Computed values

InGa3Al2N6 (indium gallium aluminum nitride) in Cm, no. 8
functional: r2SCAN meta-GGA
V/N: 12 A^3/atom

Co4Al3Ge in P4/mmm, -3% biaxial strain in the (001) plane
functional: MACE-MPA-0 (machine-learned potential)
V/N: 11 A^3/atom

Sn3GeO8 in Immm, no. 71
functional: HSE06 hybrid DFT
V/N: 11 A^3/atom

Rb6Au4BrCl in I4/mmm, no. 139
functional: r2SCAN meta-GGA
V/N: 34 A^3/atom